DFT results

* a-Al₀.₂₈₅₇Mg₀.₁₄₂₉O₀.₅₇₁₄, substitutional Cl on the O site, mean of the individual site values: HSE06 (remark: this method failed its lab check; a learned potential made the glass; the carrier often lies away from the defect) transition level above valence band (+1/0) 5.02 eV, transition level below conduction band (+1/0) 0.16 eV, transition level above valence band (0/-1) 4.29 eV, transition level below conduction band (0/-1) 0.88 eV, transition level above valence band (+1/-1) 4.65 eV, transition level below conduction band (+1/-1) 0.52 eV